First-principles data

1. orthorhombic ZrSi (010) deposited on antiperovskite Ti3AlN (100): r2SCAN+rVV10 ideal work of separation 3.13 J m⁻², shortest nearest-neighbour distance across the interface 1.93 Å, contact potential difference Φ(ZrSi) − Φ(Ti3AlN) 0.759 eV